- hexagonal-diamond germanium: HSE theoretical width of the largest electronic gap close to E_F 0.397 eV, theoretical HOMO-LUMO gap 0.397 eV
- wurtz-stannite CZSiS, antimony at the silicon position, site fraction 1/4: HSE energy of substitution 2.86 eV
- RbScTl2I6 in R3, no. 146: r²SCAN lattice constant a 8.580 Å, c-axis lattice parameter 21.99 Å
- K4BeP2 in R-3m, no. 166, (11-20) facet, t_film = 8.3 Å: HSE theoretical minimum direct band gap 0.805 eV
- Ba2MgZn3Al4 in P-4m2, no. 115, neutral zinc vacancy (5-fold site), 30-atom supercell, elemental reference states: HSE (remark: doubtful: it includes the strain energy of another functional's geometry) defect formation enthalpy ΔH_f 1.39 eV
- Pd2S3 in Pmmn, no. 59, neutral palladium vacancy, in the palladium-rich limit, using a cell of 30 atoms: r²SCAN+D3(BJ) defect formation enthalpy ΔH_f 2.02 eV
- Na4OI2 in I4/mmm, no. 139, (1 0 0) facet, t_film = 6.9 Å: r²SCAN+D4 ionisation energy 4.49 eV
- TiPtAu in I4mm: HISS+SOC theoretical energy band gap 0.00 eV